RbKB2Br8 [R-3, #148]
functional: r2SCAN+rVV10 shifted to the HSE06 gap
onset of direct absorption at 1 per μm: 6.04 eV
calculated onset above band gap: 0.13 eV
onset of direct absorption at 10 per μm: 6.31 eV
direct absorption at 589 nm: 0.00 per μm
efficiency of an ideal solar cell 0.5 μm thick by direct absorption: 0.0 %

Na3BiCl6 [C2]
functional: r2SCAN+rVV10 shifted to the HSE06 gap
onset of direct absorption at 1 per μm: 4.99 eV
calculated onset above band gap: 0.02 eV
onset of direct absorption at 10 per μm: 5.14 eV
direct absorption at 589 nm: 0.00 per μm
efficiency of an ideal solar cell 0.5 μm thick by direct absorption: 0.0 %

MnVF4 [P21/c]
functional: r2SCAN+U shifted to the HSE06 gap
onset of direct absorption at 1 per μm: 4.61 eV
calculated onset above band gap: 1.39 eV
onset of direct absorption at 10 per μm: 8.19 eV
direct absorption at 589 nm: 0.00 per μm
efficiency of an ideal solar cell 0.5 μm thick by direct absorption: 0.1 %

CsRbTl2Cl4 [P2/m, #10]
functional: r2SCAN+rVV10 shifted to the HSE06 gap
onset of direct absorption at 1 per μm: 4.79 eV
calculated onset above band gap: 0.53 eV
onset of direct absorption at 10 per μm: 5.32 eV
direct absorption at 589 nm: 0.00 per μm
efficiency of an ideal solar cell 0.5 μm thick by direct absorption: 0.0 %

Ra3Fe2O6 [I4/mmm, #139]
functional: r2SCAN+U shifted to the HSE06 gap
onset of direct absorption at 1 per μm: 3.50 eV
calculated onset above band gap: 0.55 eV
onset of direct absorption at 10 per μm: 3.90 eV
direct absorption at 589 nm: 0.00 per μm
efficiency of an ideal solar cell 0.5 μm thick by direct absorption: 1.1 %

CaPbGa4O8 [Imm2]
functional: r2SCAN shifted to the HSE06 gap
onset of direct absorption at 1 per μm: 4.80 eV
calculated onset above band gap: 0.00 eV
onset of direct absorption at 10 per μm: 5.01 eV
direct absorption at 589 nm: 0.00 per μm
efficiency of an ideal solar cell 0.5 μm thick by direct absorption: 0.0 %

orthorhombic perovskite potassium cadmium fluoride
functional: r2SCAN shifted to the HSE06 gap
onset of direct absorption at 1 per μm: 6.88 eV
calculated onset above band gap: 1.46 eV
onset of direct absorption at 10 per μm: 7.20 eV
direct absorption at 589 nm: 0.00 per μm
efficiency of an ideal solar cell 0.5 μm thick by direct absorption: 0.0 %

Cs2Cu3CoF10 [P-1, #2]
functional: r2SCAN+U shifted to the HSE06 gap
onset of direct absorption at 1 per μm: 4.30 eV
calculated onset above band gap: 1.10 eV
onset of direct absorption at 10 per μm: 4.51 eV
direct absorption at 589 nm: 0.00 per μm
efficiency of an ideal solar cell 0.5 μm thick by direct absorption: 0.0 %